Calculated properties

Crystal	Space group	Case	Method	WF [eV]
orthorhombic NiGe(001) surface	Pnma, #62	5.8 Å film	GGA-PBE	4.36
trigonal AuCuIn2(10-10) surface	P-3m1, #164	14.6 Å film	AM05	3.71
tetragonal Ti3CN2(001) surface	I4/mmm, #139	6.4 Å film	r²SCAN	2.87
PdAu	-	thin (11-20)-oriented layer, about 7 Å thick ({110} on the underlying cubic axes), with Ag for the outermost Pd	GGA-PBE	4.79